the aqueous equilibrium [Zn(H2O)6]²⁺ + C4H4O4²⁻ ⇌ [Zn(C4H4O4)(H2O)5] + H2O, ligand, in any protonation state: succinate; ωB97M-V/C-PCM//B3LYP-D4 with no outer waters (remark: the same calculation in ωB97M-V/SMD missed its lab check); log10 K$_{assoc}$ at T = 25 °C 18.5
reaction [In(C$_2$H$_8$N$_2$)(H$_2$O)$_4$]³⁺ + C$_2$H$_8$N$_2$ ⇌ [In(C$_2$H$_8$N$_2$)$_2$(H$_2$O)$_2$]³⁺ + 2 H$_2$O in aqueous solution, ligand, in any protonation state: ethylenediamine; PBE0-D3(BJ)/SMD//B3LYP-D4 with no outer waters (remark: the same calculation in ωB97M-V/SMD missed its lab check; the method's mean absolute error on like measurements is 8.8 log units); log10 K$_{assoc}$ at T = 25 °C 16.6
[Hg(NH$_3$)$_2$(H$_2$O)$_3$]²⁺(aq) + NH$_3$(aq) ⇌ [Hg(NH$_3$)$_3$(H$_2$O)$_2$]²⁺(aq) + H$_2$O; ωB97M-V/SMD//B3LYP-D4 with no outer waters (remark: this method missed its lab check; the method's mean absolute error on like measurements is 8.1 log units); log10 K$_{assoc}$ at T = 25 °C 3.4; standard Gibbs free energy of reaction at 25 °C -19.2 kJ/mol
aqueous complexation reaction [Ga(H$_2$O)$_6$]³⁺ + C$_4$H$_4$O$_4$²⁻ = [Ga(C$_4$H$_4$O$_4$)(H$_2$O)$_5$]⁺ + H$_2$O, ligand, in any protonation state: succinate; ωB97M-V/SMD//B3LYP-D4 with no outer waters (remark: this method missed its lab check; the method's mean absolute error on like measurements is 8.1 log units); log10 K$_{assoc}$ at T = 25 °C 22.2; standard Gibbs free energy of reaction at 25 °C -126.7 kJ/mol